DFT results

Calculations on Ba1 Pd1 in No. 194 with the RPA on formation and cohesion (on r2SCAN's orbitals) yield a formation energy by the RPA of -0.56 eV per atom and a cohesive energy by the RPA of 3.24 eV per atom.
Calculations on Ca2 Mg1 N4 O1 Zn4 in No. 194 with a learned potential, on a structure that the potential relaxed and DFT didn't yield a volume by a learned potential, on a structure that it relaxed and DFT didn't of 12.26 Å³ per atom, a formation energy by a learned potential, on a structure that it relaxed and DFT didn't of -0.879 eV per atom and an energy above rivals by a learned potential, on a structure that it relaxed and DFT didn't of 64 meV per atom.
Calculations on beta-lead tellurite (temperature: 300) with r2SCAN meta-GGA yield a lattice thermal conductivity along c at 300 K by the Boltzmann equation in r2SCAN of 0.69 W/(m K).
With a learned potential, harmonic, on a structure that the potential relaxed and DFT didn't, we obtain for Bi1 Ga1 O3 in No. 38 a lowest optical phonon at Γ (negative if imaginary) by a learned potential of 61 cm⁻¹, a highest phonon at Γ without the LO shift by a learned potential of 678 cm⁻¹, a lowest phonon among the waves that double the cell (negative if imaginary) by a learned potential of -65 cm⁻¹, a most imaginary phonon (negative, or 0 if there is none) by a learned potential of -65 cm⁻¹ and a top of the phonon spectrum by a learned potential of 745 cm⁻¹.
Calculations on Ge1 Mg1 Y1 in No. 139 with r2SCAN meta-GGA yield a shear modulus of 56 GPa and a Young's modulus of 132 GPa.
With r2SCAN+rVV10, we obtain for K₂Se₅ (potassium pentaselenide) in No. 19 a density of 3.87 g/cm³, an energy above competing phases of 8 meV/atom and a cohesive energy of 2.88 eV/atom.
Calculations on As4 Mn4 Ni3 in No. 215 with r2SCAN meta-GGA yield a density of 6.84 g/cm³, an energy above competing phases of -11 meV/atom, a cohesive energy of 3.92 eV/atom and a states at Fermi level of 0.32 per eV per atom.
Calculations on O5 Pt2 Zn1 in No. 31 with HSE06 hybrid DFT yield a formation energy of -0.74 eV per atom.